Simulation summary

| compound | symmetry | functional | remark | result |
|---|---|---|---|---|
| lanthanum rhodate | No. 62 | r2SCAN with spin–orbit coupling | The undoped crystal's own electrons and holes change the coefficient by 10 μV/K or more up to 10¹⁸ per cm³ at 600 K and up to 10¹⁹ at 900 K, and the second set's often at heavier doping and lower temperature too. Those values, of which some even have their sign reversed, hang on the gap, and on giving electrons and holes the same relaxation time. r2SCAN usually makes a gap too narrow. HSE06 gives these bands a gap of 2.12 eV | intrinsic carrier concentration at 600 K 1.7e+17 cm^-3; intrinsic carrier concentration at 900 K 5.3e+18 cm^-3 |
| Nd₃CoGaSe₇ | No. 173 | r2SCAN | - | cell volume per atom 24.9 Å³/atom |